Simulation summary

MnHg3Se4 (P-43m, cubic), antiferromagnetic order between adjacent (110) planes; PBEsol; magnetic moment: 0.0 μB per atom